DFT results

MnGaP2O8 (No. 5), lattice fixed to that of AlGaP2O8 | PET-OMat-S (machine-learned potential) | minimum optical phonon frequency ω_min at the Γ point (imaginary modes negative) 48.59 cm⁻¹
Pb3Sn2Se2Te3 (R3m) | MACE-MPA-0 (machine-learned potential) | minimum optical phonon frequency ω_min at the Γ point (imaginary modes negative) 26.83 cm⁻¹
WGe2 (No. 139), under biaxial strain of +2% in the (001) plane | SevenNet-l3i5 (machine-learned potential) | minimum optical phonon frequency ω_min at the Γ point (imaginary modes negative) 99.85 cm⁻¹
CdO (I4/m) | GGA-PBEsol | minimum optical phonon frequency ω_min at the Γ point (imaginary modes negative) 34.78 cm⁻¹ | κl,avg (300 K) 3.692 W/m-K | in-plane (⊥ c) lattice thermal conductivity at 300 K 3.433 W/m-K | κL along the c axis at 300 K 4.212 W/m-K | mean phonon thermal conductivity κph at 300 K, excluding phonon-isotope scattering 3.740 W/m-K
TiV4W (No. 216) | HSE | minimum optical phonon frequency ω_min at the Γ point (imaginary modes negative) -54.90 cm⁻¹
ordered AlP0.5As0.5 (No. 156) | r²SCAN | minimum optical phonon frequency ω_min at the Γ point (imaginary modes negative) 50.83 cm⁻¹
LaRu2Si2N (No. 139), uniaxial [110] strain of -3% | GGA-PBEsol | minimum optical phonon frequency ω_min at the Γ point (imaginary modes negative) 85.34 cm⁻¹
YGe3 (Cmcm), +2% uniaxial strain along [010], other dimensions held | r²SCAN | minimum optical phonon frequency ω_min at the Γ point (imaginary modes negative) 57.80 cm⁻¹
Fe6AlGe (No. 123) | PET-OMat-S (machine-learned potential) | minimum optical phonon frequency ω_min at the Γ point (imaginary modes negative) 150.2 cm⁻¹
Sr4PBiO (No. 107) | r²SCAN+D3(BJ)-ATM | minimum optical phonon frequency ω_min at the Γ point (imaginary modes negative) 59.08 cm⁻¹ | orientationally averaged electronic relative permittivity εr,∞ 7.166 | static refractive index n(0) averaged over directions 2.677
YTeF (R-3m) | HSE | minimum optical phonon frequency ω_min at the Γ point (imaginary modes negative) 28.16 cm⁻¹
AgZn2AlTe4 (No. 121) | optPBE-vdW | minimum optical phonon frequency ω_min at the Γ point (imaginary modes negative) 38.00 cm⁻¹
CrCdGaF6 (No. 149) | LDA+U (remark: doubtful: it relaxed to a cell whose proportions differ from the given one's by over 8%) | minimum optical phonon frequency ω_min at the Γ point (imaginary modes negative) 43.29 cm⁻¹
ordered Hf1.5Zr0.5Al (No. 164) | MACE-MPA-0 (machine-learned potential) | minimum optical phonon frequency ω_min at the Γ point (imaginary modes negative) 69.36 cm⁻¹
CsNa2CuO2 (I4/mmm) | SevenNet-l3i5 (machine-learned potential) | minimum optical phonon frequency ω_min at the Γ point (imaginary modes negative) 41.08 cm⁻¹
RbAlSbH (P3m1) | r²SCAN | minimum optical phonon frequency ω_min at the Γ point (imaginary modes negative) 74.53 cm⁻¹ | orientationally averaged electronic relative permittivity εr,∞ 6.283 | static refractive index n(0) averaged over directions 2.507 | Δn (ne − no) -0.647
Nb8Ni3Ru (No. 12) | GGA-PBEsol | minimum optical phonon frequency ω_min at the Γ point (imaginary modes negative) 89.36 cm⁻¹
Al2TeS4 (No. 12), lattice fixed to that of Ga2TeS4 | rVV10 | minimum optical phonon frequency ω_min at the Γ point (imaginary modes negative) 49.69 cm⁻¹
SbNbO4 (No. 36), (001) plane strained biaxially by +1.6%, remaining dimensions unchanged | HSE | minimum optical phonon frequency ω_min at the Γ point (imaginary modes negative) 63.27 cm⁻¹
SrMgAg2Zn2 (No. 164) | PET-OMat-S (machine-learned potential) | minimum optical phonon frequency ω_min at the Γ point (imaginary modes negative) 55.93 cm⁻¹
CuHg2InTe4 (Cm) | N12 | minimum optical phonon frequency ω_min at the Γ point (imaginary modes negative) 22.82 cm⁻¹
L12 Pd3Sn (Pm-3m), -0.75% biaxial strain in the (111) plane | SG4 | minimum optical phonon frequency ω_min at the Γ point (imaginary modes negative) 118.0 cm⁻¹
ordered Zr0.5Ti0.5Te2 (No. 12), ε = +2.4% along [100], all other strain components zero | r²SCAN+D3(BJ) | minimum optical phonon frequency ω_min at the Γ point (imaginary modes negative) 50.93 cm⁻¹
AlAs (No. 136), uniaxial [110] strain of -1.2% | GGA-PBEsol | minimum optical phonon frequency ω_min at the Γ point (imaginary modes negative) 22.67 cm⁻¹ | κl,avg (300 K) 21.54 W/m-K | in-plane (⊥ c) lattice thermal conductivity at 300 K 18.38 W/m-K | κL along the c axis at 300 K 27.88 W/m-K | mean phonon thermal conductivity κph at 300 K, excluding phonon-isotope scattering 21.54 W/m-K; vs measured: unstrained AlAs (F-43m): thermal conductivity 0.8 W/(cm K) (300 K); unstrained AlAs (zincblende, F-43m): thermal conductivity 91 W/(m K) (298 K)